Simulation summary

We ran r2SCAN meta-GGA on Mo2CoRu (I4/mmm) and found that its mean spins by Hirshfeld partitioning (Co) is 1.09 μB.
We ran r2SCAN meta-GGA on the Nb-W-Fe compound Nb$_{14}$WFe (P4/mmm, #123) and found that its mean spins by Hirshfeld partitioning (Fe) is 2.26 μB.
When the Sc-Nb-Fe compound ScNbFe$_2$ (Fm$\bar{3}$m, #225) is calculated with r2SCAN meta-GGA, the mean spins by Hirshfeld partitioning (Fe) is 1.65 μB.
When the Y-Mg-Co compound Y$_2$MgCo$_2$ (Immm, #71) is calculated with r2SCAN meta-GGA, the mean spins by Hirshfeld partitioning (Co) is 1.11 μB.
We ran r2SCAN meta-GGA on La2CoPt (Amm2) and found that its mean spins by Hirshfeld partitioning (Co) is 1.24 μB.
When Ta6FeIn (Pm-3) is calculated with r2SCAN meta-GGA, the mean spins by Hirshfeld partitioning (Fe) is 2.41 μB.
When the Cr-Ir compound CrIr$_8$ (I4/mmm, #139) is calculated with r2SCAN meta-GGA, the mean spins by Hirshfeld partitioning (Cr) is 1.99 μB.
We ran r2SCAN meta-GGA on the Zr-Fe-Ru compound Zr$_2$FeRu (Fm$\bar{3}$m, #225) and found that its mean spins by Hirshfeld partitioning (Fe) is 1.42 μB.